Simulation summary

4H-SiC (P63mc) with Cd on 1.56% of the C sites (7.6×10²⁰ cm⁻³), periodic array of neutral dopants, site beside 4 Si (hexagonal), at the undoped r2SCAN lattice, site symmetry 3m, no spin-orbit coupling / TASK on r²SCAN geometries (remark: not checked against measurements) / calculated host Eg without dopants 2.955 eV
R3m phase of InGaZnO4 with tin impurities occupying 4% of the zinc lattice sites (4.9×10²⁰ per cm³), crystal with Ga and Zn in separate layers, periodic array of neutral dopants, at the undoped r2SCAN lattice, no spin-orbit coupling / r2SCAN (remark: not checked against measurements) / calculated host Eg without dopants 1.749 eV
4H-SiC (P63mc) doped with magnesium to 3.0×10²¹ cm⁻³ (6.25% of the silicon sites), periodic array of neutral dopants, site beside 4 C (quasi-cubic), at the undoped r2SCAN lattice, site symmetry 3m, no spin-orbit coupling / HSE06 on r²SCAN geometries (remark: not checked against measurements) / calculated host Eg without dopants 3.137 eV
Pmc2₁ MgZnO2 with an Sn-for-Zn substitution level of 3.12% (6.6×10²⁰ cm⁻³), ordered alloy, periodic array of neutral dopants, at the undoped r2SCAN lattice, no spin-orbit coupling / r2SCAN (remark: not checked against measurements) / calculated host Eg without dopants 2.659 eV / calculated energy gap between the highest occupied and lowest unoccupied bands of the doped cell on the k-point mesh 1.117 eV